Within r2SCAN, a cubic MoNb(110) slab [Pm-3m] (thickness t = 13.6 Å) is found to have an average nearest-neighbor distance of 2.744 Å, a vertical distance between the film's topmost and bottommost nuclei of 11.26 Å and a separation of the closest pair of atoms of 2.727 Å.
a trigonal Te(0001) slab [P3121] (thickness t = 7.9 Å) was studied in r2SCAN, where its average nearest-neighbor distance equals 2.684 Å, its vertical distance between the film's topmost and bottommost nuclei equals 5.057 Å and its separation of the closest pair of atoms equals 2.684 Å.
Within PBEsol, a (11-20)-oriented film of LaSi2SrZn2 (around 8 Å in thickness, indices relative to the ordered structure's axes, outermost La exchanged for Ce) is found to have an average nearest-neighbor distance of 2.639 Å, a thickness between the outermost atoms of 6.486 Å and a separation between a replacement atom and the closest atom in the rest of the thin film of 2.993 Å.
a monoclinic ordered Ga0.5Al0.5BP2(010) slab [Cm] (thickness t = 8.7 Å) was studied in r2SCAN, where its average nearest-neighbor distance equals 2.055 Å, its vertical distance between the film's topmost and bottommost nuclei equals 7.631 Å and its separation of the closest pair of atoms equals 1.918 Å.
a monoclinic AuRbS2Se(010) slab [C2/c] (thickness t = 12.4 Å) was studied in r2SCAN, where its average nearest-neighbor distance equals 2.467 Å, its vertical distance between the film's topmost and bottommost nuclei equals 11.42 Å and its separation of the closest pair of atoms equals 2.244 Å.
Within r2SCAN, a tetragonal ordered PbS0.8Se0.2(110) slab [I4/m] (thickness t = 13.3 Å) is found to have an average nearest-neighbor distance of 2.764 Å, a vertical distance between the film's topmost and bottommost nuclei of 11.82 Å and a separation of the closest pair of atoms of 2.666 Å.
Within r2SCAN, a tetragonal ordered InAs0.2Sb0.8(100) slab [I-4] (thickness t = 5.1 Å) is found to have an average nearest-neighbor distance of 2.855 Å, a vertical distance between the film's topmost and bottommost nuclei of 4.390 Å and a separation of the closest pair of atoms of 2.770 Å.
The (110) surface of InNiSb [F-43m] (6.6 Å film) was studied in r2SCAN, where its average nearest-neighbor distance equals 2.625 Å, its vertical distance between the film's topmost and bottommost nuclei equals 4.621 Å and its separation of the closest pair of atoms equals 2.543 Å.
Within r2SCAN, a trigonal N2TaW(11-20) slab [P3m1] (thickness t = 6.0 Å) is found to have an average nearest-neighbor distance of 1.966 Å, a vertical distance between the film's topmost and bottommost nuclei of 5.327 Å and a separation of the closest pair of atoms of 1.881 Å.
Within PBEsol, a (110) film of Ca4Al2N (about 8 Å thick (on the ordered crystal's own axes), with Ba for the outermost Ca) is found to have an average nearest-neighbor distance of 2.439 Å, a thickness between the outermost atoms of 8.376 Å and a separation between a replacement atom and the closest atom in the rest of the thin film of 2.386 Å.
A (110)-oriented film of ordered Sr1.5Ca0.5Zn (about 8 Å thick, with barium in place of the outermost calcium) was studied in PBEsol, where its average nearest-neighbor distance equals 3.212 Å, its thickness between the outermost atoms equals 5.802 Å and its separation between a replacement atom and the closest atom in the rest of the thin film equals 3.320 Å.
a monoclinic Rb2Se5V(001) slab [C2] (thickness t = 9.8 Å) was studied in r2SCAN (remark: not the ground state), where its average nearest-neighbor distance equals 2.608 Å, its vertical distance between the film's topmost and bottommost nuclei equals 8.189 Å and its separation of the closest pair of atoms equals 2.222 Å.
The (10-11) surface of Ni2AuIn4 [R-3m] (3.6 Å film) was studied in r2SCAN, where its average nearest-neighbor distance equals 2.577 Å, its vertical distance between the film's topmost and bottommost nuclei equals 1.803 Å and its separation of the closest pair of atoms equals 2.540 Å.
a trigonal AuBiSn(11-20) slab [P3m1] (thickness t = 10.5 Å) was studied in PBEsol, where its average nearest-neighbor distance equals 2.821 Å, its vertical distance between the film's topmost and bottommost nuclei equals 8.891 Å and its separation of the closest pair of atoms equals 2.748 Å.
A (101)-oriented film of GeTh2 (about 12 Å thick, with gallium in place of the outermost germanium) was studied in PBEsol, where its average nearest-neighbor distance equals 3.032 Å, its thickness between the outermost atoms equals 9.730 Å and its separation between a replacement atom and the closest atom in the rest of the thin film equals 2.933 Å.
a tetragonal Ag7Al(100) slab [I4/mmm] (thickness t = 8.1 Å) was studied in r2SCAN, where its average nearest-neighbor distance equals 2.783 Å, its vertical distance between the film's topmost and bottommost nuclei equals 6.279 Å and its separation of the closest pair of atoms equals 2.659 Å.